DFT results

formula  case  method  remark  result
amorphous Al<sub>2</sub>O<sub>3</sub> surface with an OH density of 7.2 nm⁻²  bis(ethylcyclopentadienyl)ruthenium adsorbed on a full inhibitor layer of acetylacetone (enol) (bound by Hacac + OH* → C5H7O2* + H2O; 3.6 per nm²), 1.11 nm² supercell, gas pressure 10 Pa  transition-state theory on rev-vdW-DF2//r²SCAN+rVV10  not checked against measurements; crowded by its periodic images; one patch of a glass that a learned potential made; the slab has a lower form; with estimated vibrations  log10 of the equilibrium site occupancy (fraction of sites) by the intact molecule at 250 °C, neglecting reactions -8.8
bare C54 TiSi<sub>2</sub>(001) surface  tetrakis(dimethylamido)hafnium adsorbed on a full inhibitor layer of pyridine (bound by pyridine → C5H4N* + H*; 3.8 per nm²), less one molecule per cell,, 1.57 nm² supercell, gas pressure 10 Pa  transition-state theory on rev-vdW-DF2//r²SCAN+rVV10  not checked against measurements; the slab has a lower form; with estimated vibrations  log10 of the equilibrium site occupancy (fraction of sites) by the intact molecule at 250 °C, neglecting reactions -8.1
clean W(110)  (diethylamino)trimethylsilane adsorbed, 1.13 nm² supercell, gas pressure 10 Pa  transition-state theory on rev-vdW-DF2//r²SCAN+rVV10  this method missed its lab check on desorption  log10 of the equilibrium site occupancy (fraction of sites) by the intact molecule at 250 °C, neglecting reactions -6.2
methylated amorphous SiO2 (a model of SiOCH), with 2.8 Si-CH3 and 1.4 OH per nm², carrying the product of O-H* + Ru(dmbd)(CO)3 → O-Ru(CO)3(dmbd·H)*  H2 adsorbed, 1.45 nm² supercell, gas pressure 10 Pa  transition-state theory on rev-vdW-DF2//r²SCAN+rVV10  not checked against measurements; one patch of a glass that a learned potential made; the slab may have a lower form  log10 of the equilibrium site occupancy (fraction of sites) by the intact molecule at 250 °C, neglecting reactions -7.5
bare Co(0001)  MoCl5 adsorbed on a full inhibitor layer of acetic acid (bound by AcOH → C2H3O2* + ½ H2; 6.8 per nm²), 1.47 nm² cell, gas at 10 Pa  transition-state theory on optB88-vdW//r²SCAN+rVV10  not checked against measurements; each molecule is taken to wait as the bound ion; the adsorbed precursor is ionized, so this holds only at about one per cell; with estimated vibrations  log10 of the equilibrium site occupancy (fraction of sites) by the intact molecule at 400 °C, neglecting reactions -2.5
bare TiN(100)  MoO2Br2 adsorbed on a full inhibitor layer of aniline (bound by aniline → C6H6N* + ½ H2; 4.5 per nm²), less one molecule per cell,, 1.78 nm² cell, gas at 10 Pa  transition-state theory on optB88-vdW//r²SCAN+rVV10  not checked against measurements; with estimated vibrations  log10 of the equilibrium site occupancy (fraction of sites) by the intact molecule at 400 °C, neglecting reactions 0.0
amorphous TiO<sub>2</sub> surface with an OH density of 4.1 nm⁻²  MoOCl4 adsorbed, 1.46 nm² supercell, gas pressure 10 Pa  transition-state theory on HSE06-D3(BJ)//r²SCAN+rVV10  not checked against measurements; one patch of a glass that a learned potential made  log10 of the equilibrium site occupancy (fraction of sites) by the intact molecule at 250 °C, neglecting reactions -1.8
bare Ru(0001)  CF3COOH adsorbed, 1.01 nm² cell, gas at 10 Pa  transition-state theory on optB88-vdW//r²SCAN+rVV10  not checked against measurements  log10 of the equilibrium site occupancy (fraction of sites) by the intact molecule at 250 °C, neglecting reactions -3.6